Calculated properties

[rev-vdW-DF2//r2SCAN+rVV10] hydroxylated α-quartz SiO2(0001) surface with a geminal silanol density of 9.7 OH/nm², etch step (*O)2Si(OH)2 + HCl(g) → (*O)2SiCl(OH) + H2O(g) (HCl replacing OH), surface unit cell of 1.44 nm² (remark: not checked against measurements): energy of adsorption before the reaction step (negative if bound) = -0.29 eV, reaction energy from the separated reactants to the separated products = 0.48 eV, energy change from the separated reactants to the products as adsorbed, desorption not included = -0.04 eV, ΔE_des of the gaseous product = 0.52 eV
[rev-vdW-DF2//r2SCAN+rVV10] silicon (100) surface in the 2×1 reconstruction with one hydrogen atom at each end of every dimer, etch step (*Si)2(*SiH)SiH + HCl(g) → (*Si)(*SiH)SiHCl + *SiH (HCl breaking the Si-Si back bond; biaxially strained by +2%), 1.23 nm² supercell (remark: not checked against measurements): energy change on adsorption of the intact reactant (negative if bound) = -0.21 eV, ΔE (separated reactants → product) = -0.28 eV